Calculated properties

HSE06 hybrid DFT run on Rb2AlHF4 in P4/mmm finished: theoretical minimum direct band gap = 7.26 eV
r2SCAN+rVV10 run on PbFe2Te4 in C2/m finished: theoretical minimum direct band gap = 0.70 eV
r2SCAN+U run on CrTi2O5 in Cc finished: theoretical minimum direct band gap = 0.86 eV
HSE06 hybrid DFT run on LuPaO4 in Pmmn finished: theoretical minimum direct band gap = 4.62 eV